Calculated properties

C14H14N4O6 (P-1), -1.2% uniaxial strain along [010] by rVV10 → electron effective mass 4.03 electron masses